Relaxed structures from a DFT study of Au at the coincidence interface of Mo(110) with bcc Ta(110)

They can include metastable forms and reference structures, such as a clean host or a free molecule. Learned potentials proposed many of the starting structures, and made any amorphous part.

A periodic cell (AuMo54Ta32), relaxed in r2SCAN with the first 17 atoms held:
87
Lattice="8.1857 0 0 -2.7286 7.7175 0 -0.6268 1.2572 22.9193" pbc="T T T"
Ta 3.364 1.287 19.558
Ta 6.138 2.074 19.581
Ta 0.764 3.126 19.567
Ta 3.575 4.18 19.581
Ta -1.836 4.964 19.558
Ta 0.819 6.128 19.581
Ta 3.491 6.987 19.611
Ta -2.021 7.843 19.581
Mo 5.173 5.881 21.932
Mo 1.683 8.348 21.932
Mo 3.439 3.192 22.01
Mo 6.141 3.328 22.01
Mo -0.281 5.822 22.01
Mo 2.494 5.797 21.977
Mo -1.053 8.415 22.01
Mo 4.36 8.436 21.977
Mo 0.693 3.268 22.154
Mo 0.414 0.713 1.31
Mo 3.18 0.687 1.298
Mo 5.887 0.712 1.309
Mo -0.535 3.316 1.298
Mo 2.234 3.285 1.31
Mo 4.95 3.292 1.317
Mo 1.332 5.847 1.311
Mo -1.415 5.869 1.312
Mo 4.054 5.859 1.285
Mo 1.321 1.996 3.516
Mo 4.051 1.997 3.519
Mo 6.778 1.994 3.522
Mo 0.413 4.572 3.521
Mo 3.14 4.569 3.527
Mo 5.862 4.572 3.521
Mo -0.497 7.141 3.516
Mo 2.235 7.138 3.52
Mo 4.961 7.141 3.529
Mo 0.41 0.704 5.751
Mo 3.137 0.703 5.752
Mo 5.867 0.705 5.753
Mo -0.5 3.279 5.752
Mo 2.227 3.28 5.755
Mo 4.955 3.277 5.753
Mo -1.41 5.85 5.76
Mo 1.319 5.852 5.751
Mo 4.046 5.853 5.751
Mo 1.31 1.993 7.989
Mo 4.038 1.979 7.965
Mo 6.779 1.983 7.976
Mo 0.406 4.56 7.979
Mo 3.127 4.565 7.979
Mo 5.864 4.562 7.968
Mo -0.498 7.139 7.961
Mo 2.232 7.129 7.99
Mo 4.954 7.134 7.98
Mo 4.929 3.239 10.119
Mo 0.418 0.685 10.2
Mo 3.138 0.708 10.199
Mo 5.877 0.697 10.198
Mo -0.509 3.272 10.199
Mo 2.214 3.284 10.199
Mo 4.041 5.84 10.2
Mo -1.407 5.853 10.156
Mo 1.296 5.851 10.202
Au 5.793 4.464 12.43
Ta 6.919 1.915 12.511
Ta 1.425 1.985 12.529
Ta 4.145 2.131 12.46
Ta 0.308 4.546 12.531
Ta 3.018 4.678 12.519
Ta 4.976 7.038 12.518
Ta 2.186 7.236 12.525
Ta -0.509 7.122 12.563
Ta 3.408 1.104 14.944
Ta 6.083 2.184 15.047
Ta 0.738 3.156 15.042
Ta -1.85 5.195 14.996
Ta 0.882 5.984 14.966
Ta 3.535 6.966 15.028
Ta -2.047 8.029 14.966
Ta 3.578 3.992 15.053
Ta 7.554 1.2 17.29
Ta 2.099 2.16 17.291
Ta 4.87 3.135 17.261
Ta -0.57 4.103 17.28
Ta 2.163 5.057 17.297
Ta 4.893 6.032 17.279
Ta -0.594 6.983 17.277
Ta 2.112 7.941 17.276

A periodic cell (AuMo54Ta32), relaxed in r2SCAN with the first 17 atoms held:
87
Lattice="8.1857 0 0 -2.7286 7.7175 0 -0.6268 1.2572 22.9193" pbc="T T T"
Ta 3.364 1.287 19.558
Ta 6.138 2.074 19.581
Ta 0.764 3.126 19.567
Ta 3.575 4.18 19.581
Ta -1.836 4.964 19.558
Ta 0.819 6.128 19.581
Ta 3.491 6.987 19.611
Ta -2.021 7.843 19.581
Mo 5.173 5.881 21.932
Mo 1.683 8.348 21.932
Mo 3.439 3.192 22.01
Mo 6.141 3.328 22.01
Mo -0.281 5.822 22.01
Mo 2.494 5.797 21.977
Mo -1.053 8.415 22.01
Mo 4.36 8.436 21.977
Mo 0.693 3.268 22.154
Mo 0.417 0.718 1.307
Mo 3.182 0.69 1.299
Mo 5.887 0.718 1.308
Mo -0.535 3.32 1.301
Mo 2.234 3.29 1.31
Mo 4.95 3.299 1.314
Mo -1.413 5.874 1.314
Mo 1.334 5.852 1.311
Mo 4.056 5.865 1.289
Mo 1.323 2.005 3.518
Mo 4.054 2.006 3.519
Mo 6.781 2.002 3.52
Mo 0.416 4.58 3.522
Mo 3.143 4.577 3.529
Mo 5.866 4.579 3.523
Mo -0.498 7.148 3.518
Mo 2.236 7.147 3.525
Mo 4.959 7.151 3.527
Mo 5.868 0.721 5.745
Mo -0.502 3.289 5.745
Mo 2.233 3.288 5.75
Mo 4.053 5.864 5.747
Mo 0.415 0.714 5.769
Mo 3.139 0.72 5.755
Mo 4.956 3.294 5.765
Mo -1.41 5.866 5.751
Mo 1.324 5.863 5.751
Mo 0.396 4.559 7.939
Mo 2.246 7.165 7.942
Mo 1.316 2.006 7.974
Mo 4.042 2 7.973
Mo 6.775 2.005 7.991
Mo 3.119 4.589 8.002
Mo 5.867 4.581 7.977
Mo -0.472 7.133 7.993
Mo 4.96 7.152 7.976
Mo 0.427 0.697 10.18
Mo 5.858 0.698 10.191
Mo 3.12 0.765 10.167
Mo -0.487 3.303 10.187
Mo 2.229 3.252 10.18
Mo 4.955 3.305 10.196
Mo -1.468 5.861 10.163
Mo 4.073 5.864 10.174
Au 1.292 5.879 10.349
Ta 6.883 1.931 12.461
Ta 1.394 1.981 12.541
Ta 4.091 2.129 12.47
Mo 5.738 4.469 12.459
Ta 2.994 4.688 12.471
Ta 4.99 7.026 12.497
Ta 0.19 4.507 12.573
Ta -0.497 7.123 12.561
Ta 2.218 7.318 12.61
Ta -1.851 5.194 14.944
Ta 3.416 1.087 14.982
Ta 6.076 2.208 15.02
Ta 3.595 3.976 15.016
Ta 0.914 5.974 14.979
Ta 3.568 6.936 15.036
Ta -2.032 8.044 14.963
Ta 0.746 3.152 15.06
Ta 7.554 1.198 17.284
Ta 2.1 2.154 17.297
Ta 4.863 3.119 17.265
Ta -0.575 4.095 17.276
Ta 2.17 5.051 17.292
Ta 4.894 6.023 17.273
Ta -0.588 6.98 17.278
Ta 2.114 7.932 17.287

A periodic cell (AuMo54Ta32), relaxed in r2SCAN with the first 17 atoms held:
87
Lattice="8.1857 0 0 -2.7286 7.7175 0 -0.6268 1.2572 22.9193" pbc="T T T"
Ta 3.364 1.287 19.558
Ta 6.138 2.074 19.581
Ta 0.764 3.126 19.567
Ta 3.575 4.18 19.581
Ta -1.836 4.964 19.558
Ta 0.819 6.128 19.581
Ta 3.491 6.987 19.611
Ta -2.021 7.843 19.581
Mo 5.173 5.881 21.932
Mo 1.683 8.348 21.932
Mo 3.439 3.192 22.01
Mo 6.141 3.328 22.01
Mo -0.281 5.822 22.01
Mo 2.494 5.797 21.977
Mo -1.053 8.415 22.01
Mo 4.36 8.436 21.977
Mo 0.693 3.268 22.154
Mo 0.418 0.715 1.31
Mo 3.183 0.688 1.299
Mo 5.89 0.712 1.31
Mo -0.532 3.318 1.303
Mo 2.238 3.287 1.309
Mo 4.957 3.294 1.314
Mo -1.41 5.871 1.314
Mo 1.333 5.85 1.308
Mo 4.057 5.859 1.287
Mo 1.33 1.998 3.52
Mo 4.056 2.003 3.519
Mo 6.785 1.999 3.523
Mo 0.423 4.574 3.52
Mo 3.147 4.573 3.525
Mo 5.868 4.576 3.524
Mo -0.491 7.142 3.518
Mo 2.244 7.142 3.522
Mo 4.967 7.146 3.53
Mo 5.873 0.712 5.75
Mo -0.493 3.289 5.748
Mo 2.242 3.289 5.745
Mo 4.058 5.854 5.744
Mo 0.419 0.713 5.752
Mo 3.154 0.709 5.755
Mo 4.971 3.281 5.766
Mo -1.395 5.856 5.752
Mo 1.327 5.861 5.767
Mo 1.34 2.016 7.941
Mo 4.957 7.123 7.941
Mo 4.057 1.989 7.972
Mo 6.805 1.982 8.001
Mo 0.421 4.57 7.973
Mo 3.148 4.564 7.992
Mo 5.88 4.572 7.976
Mo 2.244 7.136 7.975
Mo -0.51 7.162 7.994
Mo 3.205 0.707 10.169
Mo 5.844 0.699 10.178
Mo -0.495 3.311 10.172
Mo 2.223 3.266 10.193
Mo 4.981 3.285 10.195
Mo -1.38 5.801 10.164
Mo 1.305 5.862 10.183
Mo 4.065 5.869 10.187
Au 0.451 0.696 10.343
Ta 6.941 1.897 12.463
Ta 4.163 2.078 12.47
Mo 5.816 4.413 12.457
Ta 0.292 4.549 12.512
Ta 3.044 4.645 12.467
Ta 2.197 7.205 12.539
Ta 1.494 2.035 12.615
Ta 4.984 6.914 12.56
Ta -0.505 7.129 12.563
Ta -1.851 5.192 14.941
Ta 3.402 1.098 14.984
Ta 6.075 2.196 15.011
Ta 3.606 3.985 15.024
Ta 0.895 5.995 14.965
Ta 3.533 6.968 15.045
Ta -2.062 8.051 14.978
Ta 0.715 3.17 15.053
Ta 7.548 1.202 17.286
Ta 2.097 2.159 17.299
Ta 4.863 3.121 17.264
Ta -0.578 4.098 17.273
Ta 2.167 5.056 17.292
Ta 4.893 6.025 17.276
Ta -0.597 6.985 17.277
Ta 2.109 7.936 17.285

A periodic cell (AuMo54Ta32), relaxed in r2SCAN with the first 17 atoms held:
87
Lattice="8.1857 0 0 -2.7286 7.7175 0 -0.6268 1.2572 22.9193" pbc="T T T"
Ta 3.364 1.287 19.558
Ta 6.138 2.074 19.581
Ta 0.764 3.126 19.567
Ta 3.575 4.18 19.581
Ta -1.836 4.964 19.558
Ta 0.819 6.128 19.581
Ta 3.491 6.987 19.611
Ta -2.021 7.843 19.581
Mo 5.173 5.881 21.932
Mo 1.683 8.348 21.932
Mo 3.439 3.192 22.01
Mo 6.141 3.328 22.01
Mo -0.281 5.822 22.01
Mo 2.494 5.797 21.977
Mo -1.053 8.415 22.01
Mo 4.36 8.436 21.977
Mo 0.693 3.268 22.154
Mo 0.416 0.719 1.31
Mo 3.183 0.691 1.299
Mo 5.888 0.717 1.31
Mo -0.53 3.32 1.297
Mo 2.236 3.289 1.309
Mo 4.954 3.299 1.317
Mo -1.412 5.873 1.313
Mo 1.335 5.852 1.312
Mo 4.055 5.864 1.285
Mo 1.327 2.005 3.521
Mo 4.056 2.006 3.521
Mo 6.782 2.004 3.522
Mo 0.418 4.581 3.52
Mo 3.147 4.577 3.527
Mo 5.869 4.58 3.523
Mo -0.493 7.148 3.517
Mo 2.242 7.147 3.525
Mo 4.967 7.149 3.528
Mo 5.878 0.715 5.749
Mo 2.233 3.295 5.75
Mo 4.967 3.295 5.746
Mo -1.402 5.861 5.746
Mo 1.33 5.861 5.749
Mo 0.412 0.719 5.75
Mo 3.148 0.719 5.757
Mo -0.489 3.289 5.768
Mo 4.051 5.869 5.768
Mo 4.067 2.019 7.934
Mo -0.501 7.136 7.931
Mo 1.35 1.99 8.004
Mo 6.783 2.006 7.978
Mo 0.417 4.58 7.975
Mo 3.146 4.576 7.979
Mo 5.876 4.581 7.989
Mo 2.217 7.166 8.004
Mo 4.968 7.151 7.977
Mo 0.385 0.701 10.169
Mo 5.931 0.709 10.186
Mo -0.482 3.282 10.181
Mo 2.211 3.339 10.186
Mo 4.961 3.285 10.207
Mo 1.319 5.826 10.172
Mo -1.395 5.87 10.182
Mo 4.042 5.869 10.181
Au 3.146 0.718 10.331
Mo 5.806 4.481 12.438
Ta 6.921 1.944 12.494
Ta 1.435 1.978 12.527
Ta 4.16 2.15 12.532
Ta 0.288 4.54 12.507
Ta 3.045 4.685 12.498
Ta 4.983 7.016 12.494
Ta 2.18 7.244 12.523
Ta -0.537 7.077 12.643
Ta -1.862 5.17 14.948
Ta 3.412 1.101 14.991
Ta 6.082 2.179 15.05
Ta 0.726 3.158 15.024
Ta 0.893 5.987 14.971
Ta 3.547 6.951 15.009
Ta -2.043 8.037 14.971
Ta 3.578 3.986 15.054
Ta 7.555 1.193 17.288
Ta 2.095 2.158 17.295
Ta 4.859 3.115 17.274
Ta -0.576 4.087 17.269
Ta 2.162 5.058 17.295
Ta 4.884 6.022 17.268
Ta -0.598 6.977 17.278
Ta 2.114 7.929 17.282

A periodic cell (AuMo54Ta32), relaxed in r2SCAN with the first 17 atoms held:
87
Lattice="8.1857 0 0 -2.7286 7.7175 0 -0.6268 1.2572 22.9193" pbc="T T T"
Ta 3.364 1.287 19.558
Ta 6.138 2.074 19.581
Ta 0.764 3.126 19.567
Ta 3.575 4.18 19.581
Ta -1.836 4.964 19.558
Ta 0.819 6.128 19.581
Ta 3.491 6.987 19.611
Ta -2.021 7.843 19.581
Mo 5.173 5.881 21.932
Mo 1.683 8.348 21.932
Mo 3.439 3.192 22.01
Mo 6.141 3.328 22.01
Mo -0.281 5.822 22.01
Mo 2.494 5.797 21.977
Mo -1.053 8.415 22.01
Mo 4.36 8.436 21.977
Mo 0.693 3.268 22.154
Mo 0.417 0.717 1.311
Mo 3.183 0.691 1.299
Mo 5.889 0.715 1.307
Mo -0.533 3.32 1.302
Mo 2.234 3.289 1.306
Mo 4.953 3.296 1.317
Mo -1.412 5.873 1.313
Mo 1.334 5.851 1.312
Mo 4.056 5.862 1.289
Mo 1.329 2.001 3.518
Mo 4.054 2.005 3.519
Mo 6.781 2.002 3.522
Mo 0.418 4.577 3.522
Mo 3.146 4.576 3.527
Mo 5.867 4.579 3.525
Mo -0.496 7.144 3.518
Mo 2.237 7.146 3.522
Mo 4.962 7.149 3.53
Mo 3.149 0.721 5.745
Mo -0.493 3.287 5.748
Mo 4.961 3.286 5.745
Mo 4.05 5.864 5.747
Mo 0.413 0.719 5.752
Mo 5.878 0.711 5.768
Mo 2.228 3.295 5.769
Mo -1.403 5.862 5.755
Mo 1.329 5.861 5.751
Mo 5.853 4.55 7.934
Mo -0.481 7.165 7.936
Mo 1.324 2.002 7.974
Mo 4.048 1.996 7.979
Mo 6.776 2.001 7.979
Mo 0.391 4.589 8.005
Mo 3.143 4.568 7.98
Mo 2.234 7.146 7.975
Mo 4.983 7.13 8.004
Mo 0.417 0.748 10.166
Mo 3.14 0.71 10.189
Mo 5.882 0.717 10.189
Mo -0.465 3.234 10.179
Mo 2.231 3.297 10.19
Mo 4.983 3.318 10.215
Mo 1.355 5.869 10.17
Mo 3.991 5.871 10.176
Au -1.406 5.856 10.303
Ta 6.899 1.926 12.498
Ta 1.413 2.017 12.535
Ta 4.114 2.088 12.478
Mo 5.756 4.412 12.512
Ta 0.267 4.582 12.477
Ta 3.031 4.659 12.504
Ta 5.025 7.012 12.462
Ta 2.224 7.238 12.529
Ta -0.455 7.194 12.635
Ta -1.856 5.182 14.949
Ta 3.411 1.102 15.004
Ta 0.707 3.175 15.016
Ta 0.906 5.996 14.962
Ta 3.57 6.935 15
Ta -2.04 8.053 14.962
Ta 6.068 2.187 15.05
Ta 3.587 3.972 15.054
Ta 7.557 1.191 17.288
Ta 2.09 2.167 17.297
Ta 4.86 3.118 17.278
Ta -0.578 4.092 17.268
Ta 2.159 5.059 17.294
Ta 4.89 6.022 17.268
Ta -0.591 6.986 17.278
Ta 2.123 7.928 17.283

A periodic cell (AuMo54Ta32), relaxed in r2SCAN with the first 17 atoms held:
87
Lattice="8.1857 0 0 -2.7286 7.7175 0 -0.6268 1.2572 22.9193" pbc="T T T"
Ta 3.364 1.287 19.558
Ta 6.138 2.074 19.581
Ta 0.764 3.126 19.567
Ta 3.575 4.18 19.581
Ta -1.836 4.964 19.558
Ta 0.819 6.128 19.581
Ta 3.491 6.987 19.611
Ta -2.021 7.843 19.581
Mo 5.173 5.881 21.932
Mo 1.683 8.348 21.932
Mo 3.439 3.192 22.01
Mo 6.141 3.328 22.01
Mo -0.281 5.822 22.01
Mo 2.494 5.797 21.977
Mo -1.053 8.415 22.01
Mo 4.36 8.436 21.977
Mo 0.693 3.268 22.154
Mo 0.409 0.716 1.308
Mo 3.176 0.686 1.295
Mo 5.881 0.712 1.309
Mo -0.542 3.318 1.296
Mo 2.228 3.286 1.307
Mo 4.946 3.294 1.318
Mo 1.327 5.848 1.311
Mo -1.42 5.87 1.312
Mo 4.048 5.86 1.287
Mo 1.313 1.999 3.517
Mo 4.041 2.002 3.518
Mo 6.771 1.996 3.52
Mo 0.405 4.575 3.518
Mo 3.131 4.574 3.526
Mo 5.854 4.574 3.524
Mo -0.509 7.143 3.514
Mo 2.225 7.143 3.523
Mo 4.95 7.143 3.527
Mo 0.398 0.714 5.742
Mo 5.849 0.712 5.747
Mo 2.21 3.28 5.742
Mo 4.946 3.28 5.745
Mo 1.304 5.857 5.748
Mo 4.032 5.855 5.747
Mo 3.131 0.704 5.768
Mo -0.52 3.289 5.764
Mo -1.419 5.856 5.751
Mo 3.097 4.539 7.928
Mo 4.958 7.162 7.93
Mo 1.299 1.995 7.982
Mo 4.019 1.991 7.965
Mo 6.758 1.993 7.974
Mo 0.386 4.571 7.975
Mo 5.83 4.583 8.001
Mo -0.516 7.143 7.964
Mo 2.231 7.122 8.006
Mo 0.39 0.671 10.19
Mo 3.106 0.705 10.184
Mo 5.82 0.751 10.171
Mo 4.952 3.229 10.184
Mo -0.521 3.274 10.175
Mo 2.201 3.303 10.199
Mo -1.395 5.84 10.178
Mo 1.222 5.865 10.192
Au 4.003 5.843 10.26
Ta 6.844 1.941 12.448
Mo 5.706 4.486 12.414
Ta 1.368 1.98 12.531
Ta 4.066 2.1 12.468
Ta 0.186 4.532 12.534
Ta 2.168 7.239 12.529
Ta 2.907 4.639 12.573
Ta -0.528 7.129 12.593
Ta 4.991 7.05 12.556
Ta -1.839 5.193 14.921
Ta 3.425 1.086 14.976
Ta 6.107 2.198 15.026
Ta 0.773 3.173 15.043
Ta 0.916 5.978 14.975
Ta 3.55 6.949 15.019
Ta -2.043 8.056 15.006
Ta 3.635 3.978 15.059
Ta 7.554 1.202 17.296
Ta 2.105 2.159 17.293
Ta 4.879 3.12 17.267
Ta -0.567 4.097 17.272
Ta 2.174 5.056 17.301
Ta 4.903 6.027 17.271
Ta -0.584 6.98 17.282
Ta 2.124 7.933 17.28

A periodic cell (AuMo54Ta32), relaxed in r2SCAN with the first 17 atoms held:
87
Lattice="8.1857 0 0 -2.7286 7.7175 0 -0.6268 1.2572 22.9193" pbc="T T T"
Ta 3.364 1.287 19.558
Ta 6.138 2.074 19.581
Ta 0.764 3.126 19.567
Ta 3.575 4.18 19.581
Ta -1.836 4.964 19.558
Ta 0.819 6.128 19.581
Ta 3.491 6.987 19.611
Ta -2.021 7.843 19.581
Mo 5.173 5.881 21.932
Mo 1.683 8.348 21.932
Mo 3.439 3.192 22.01
Mo 6.141 3.328 22.01
Mo -0.281 5.822 22.01
Mo 2.494 5.797 21.977
Mo -1.053 8.415 22.01
Mo 4.36 8.436 21.977
Mo 0.693 3.268 22.154
Mo 0.419 0.72 1.311
Mo 3.184 0.69 1.297
Mo 5.891 0.717 1.306
Mo -0.532 3.322 1.301
Mo 2.236 3.288 1.309
Mo 4.953 3.299 1.315
Mo -1.412 5.875 1.31
Mo 1.337 5.851 1.308
Mo 4.058 5.864 1.286
Mo 1.33 2.005 3.517
Mo 4.062 2.007 3.515
Mo 6.783 2.005 3.517
Mo 0.417 4.584 3.516
Mo 3.151 4.586 3.514
Mo 5.876 4.576 3.538
Mo -0.49 7.146 3.511
Mo 4.963 7.145 3.516
Mo 2.236 7.154 3.537
Mo 0.397 0.691 5.696
Mo 5.877 0.714 5.748
Mo 2.259 3.324 5.693
Mo 4.966 3.294 5.748
Mo 1.334 5.866 5.748
Mo 3.135 0.729 5.788
Mo -0.476 3.284 5.784
Mo -1.401 5.865 5.752
Mo 4.059 5.866 5.757
Au 1.324 2.015 7.976
Mo 4.112 2.006 7.976
Mo 6.727 1.999 7.981
Mo 0.405 4.638 7.983
Mo 3.143 4.566 7.984
Mo 5.877 4.585 7.993
Mo -0.473 7.103 7.965
Mo 2.243 7.149 7.988
Mo 4.979 7.162 7.98
Mo 0.427 0.67 10.236
Mo 3.128 0.735 10.166
Mo 5.884 0.71 10.201
Mo -0.45 3.264 10.162
Mo 2.256 3.315 10.249
Mo 4.974 3.299 10.214
Mo -1.404 5.861 10.197
Mo 1.31 5.872 10.201
Mo 4.045 5.87 10.201
Mo 5.819 4.463 12.426
Ta 6.914 1.933 12.48
Ta 4.13 2.099 12.476
Ta 0.297 4.555 12.503
Ta 3.055 4.674 12.535
Ta 4.99 7.012 12.53
Ta 2.195 7.237 12.529
Ta 1.43 1.994 12.553
Ta -0.503 7.132 12.579
Ta -1.852 5.187 14.935
Ta 3.406 1.087 14.982
Ta 6.07 2.179 15.034
Ta 0.711 3.168 15.035
Ta 0.906 5.982 14.971
Ta 3.546 6.936 15.028
Ta -2.054 8.052 14.978
Ta 3.593 3.967 15.062
Ta 7.548 1.195 17.291
Ta 2.092 2.157 17.296
Ta 4.864 3.112 17.272
Ta -0.578 4.092 17.27
Ta 2.162 5.054 17.3
Ta 4.891 6.02 17.272
Ta -0.597 6.979 17.276
Ta 2.111 7.928 17.284

A slab (AuMo54Ta32), relaxed in r2SCAN with the first 17 atoms held:
87
Lattice="8.1857 0 0 -2.7286 7.7175 0 0 0 35.09" pbc="T T F"
Ta 0.708 0.125 13.314
Ta 3.364 1.287 13.292
Ta 6.138 2.074 13.314
Ta 0.764 3.126 13.301
Ta 3.575 4.18 13.314
Ta 6.35 4.964 13.292
Ta 0.819 6.128 13.314
Ta 3.491 6.987 13.344
Mo 4.412 0.63 15.666
Mo 1.676 0.697 15.743
Mo 7.089 0.718 15.71
Mo 3.439 3.192 15.743
Mo 6.141 3.328 15.743
Mo -0.281 5.822 15.743
Mo 2.494 5.797 15.71
Mo 5.173 5.881 15.666
Mo 0.693 3.268 15.888
Au 6.222 5.053 4.502
Ta 4.851 0.229 6.504
Ta 7.597 1.193 6.5
Ta 2.163 2.131 6.507
Ta 4.892 3.154 6.46
Ta -0.502 4.016 6.497
Ta 2.131 5.036 6.502
Ta 4.757 6.084 6.497
Ta -0.622 6.934 6.459
Ta 0.762 0.207 8.702
Ta 3.491 1.192 8.708
Ta 6.223 2.15 8.703
Ta 3.51 4.093 8.704
Ta 6.235 5.04 8.686
Ta 0.769 6.014 8.704
Ta 3.466 6.997 8.742
Ta 0.799 3.096 8.754
Ta 4.843 0.239 11.012
Ta 7.582 1.181 11.012
Ta 2.129 2.155 11.03
Ta 4.874 3.127 11.012
Ta -0.586 4.076 11.021
Ta 2.135 5.059 11.02
Ta 4.874 6.004 11.007
Ta -0.604 6.963 11.011
Mo 3.429 7.12 17.941
Mo 2.557 1.948 17.95
Mo -0.21 1.975 17.964
Mo 5.262 1.973 17.96
Mo 1.61 4.548 17.96
Mo -1.162 4.577 17.954
Mo 4.326 4.554 17.968
Mo -2.039 7.132 17.963
Mo 0.708 7.108 17.964
Mo 1.608 0.688 20.173
Mo 4.342 0.687 20.177
Mo 7.066 0.691 20.183
Mo 0.7 3.262 20.172
Mo 3.429 3.264 20.173
Mo 6.156 3.26 20.176
Mo -0.208 5.837 20.174
Mo 2.518 5.835 20.183
Mo 5.241 5.838 20.178
Mo -0.212 1.973 22.412
Mo 2.519 1.975 22.409
Mo 5.245 1.976 22.41
Mo -1.121 4.549 22.41
Mo 4.339 4.548 22.41
Mo 1.61 4.55 22.412
Mo -2.029 7.119 22.41
Mo 0.698 7.123 22.41
Mo 3.428 7.121 22.41
Mo 1.61 0.689 24.651
Mo 4.338 0.688 24.652
Mo 7.067 0.691 24.652
Mo 0.699 3.262 24.652
Mo 3.428 3.261 24.651
Mo 6.156 3.263 24.651
Mo -0.212 5.834 24.651
Mo 2.517 5.833 24.652
Mo 5.246 5.835 24.653
Mo -0.21 1.976 26.768
Mo 2.521 1.973 26.772
Mo 5.246 1.975 26.772
Mo -1.124 4.55 26.772
Mo 1.608 4.547 26.768
Mo 4.337 4.547 26.773
Mo -2.03 7.12 26.773
Mo 0.698 7.12 26.772
Mo 3.427 7.12 26.773

A slab (AuMo54Ta32), relaxed in r2SCAN with the first 17 atoms held:
87
Lattice="8.1857 0 0 -2.7286 7.7175 0 0 0 35.09" pbc="T T F"
Ta 0.708 0.125 13.314
Ta 3.364 1.287 13.292
Ta 6.138 2.074 13.314
Ta 0.764 3.126 13.301
Ta 3.575 4.18 13.314
Ta 6.35 4.964 13.292
Ta 0.819 6.128 13.314
Ta 3.491 6.987 13.344
Mo 4.412 0.63 15.666
Mo 1.676 0.697 15.743
Mo 7.089 0.718 15.71
Mo 3.439 3.192 15.743
Mo 6.141 3.328 15.743
Mo -0.281 5.822 15.743
Mo 2.494 5.797 15.71
Mo 5.173 5.881 15.666
Mo 0.693 3.268 15.888
Ta 4.87 0.216 6.508
Ta 7.595 1.196 6.508
Ta 2.14 2.147 6.512
Ta 4.861 3.118 6.508
Ta -0.603 4.088 6.508
Ta 2.13 5.038 6.511
Ta 4.852 6.017 6.506
Ta -0.597 6.977 6.508
Ta 0.761 0.217 8.708
Ta 3.489 1.193 8.712
Ta 6.221 2.144 8.707
Ta 0.768 3.118 8.717
Ta 3.501 4.091 8.711
Ta 6.232 5.042 8.707
Ta 0.776 6.019 8.709
Ta 3.498 6.976 8.706
Ta 4.849 0.234 11.011
Ta 7.58 1.182 11.013
Ta 2.121 2.161 11.03
Ta 4.866 3.119 11.015
Ta -0.585 4.075 11.019
Ta 2.135 5.06 11.022
Ta 4.872 6.006 11.006
Ta -0.598 6.973 11.014
Mo 2.557 1.948 17.95
Mo 3.43 7.119 17.941
Mo -0.209 1.975 17.965
Mo 5.262 1.973 17.961
Mo 1.61 4.547 17.96
Mo -1.162 4.577 17.954
Mo 4.326 4.554 17.969
Mo -2.039 7.132 17.964
Mo 0.707 7.108 17.965
Mo 1.608 0.687 20.173
Mo 4.342 0.686 20.177
Mo 7.067 0.689 20.184
Mo 0.7 3.262 20.172
Mo 3.429 3.264 20.173
Mo 6.155 3.261 20.176
Mo -0.209 5.836 20.174
Mo 2.52 5.835 20.184
Mo 5.241 5.837 20.18
Mo -0.215 1.975 22.41
Mo 2.518 1.975 22.41
Mo 5.248 1.974 22.407
Mo -1.122 4.549 22.412
Mo 4.34 4.55 22.411
Mo 1.607 4.551 22.41
Mo -2.03 7.117 22.411
Mo 0.701 7.12 22.406
Mo 3.429 7.119 22.412
Mo 1.621 0.702 24.625
Mo 4.349 0.68 24.647
Mo 3.42 3.245 24.625
Mo 7.069 0.693 24.656
Mo 0.688 3.27 24.653
Mo 6.155 3.261 24.652
Mo -0.21 5.835 24.653
Mo 2.515 5.83 24.655
Mo 5.246 5.834 24.668
Mo 2.523 1.971 26.745
Mo -0.214 1.985 26.771
Mo 5.253 1.963 26.78
Mo 1.599 4.546 26.772
Mo 4.313 4.497 26.774
Mo -1.126 4.551 26.821
Mo 0.711 7.119 26.78
Mo 3.421 7.124 26.826
Mo -1.987 7.159 26.776
Au 5.087 5.946 28.893
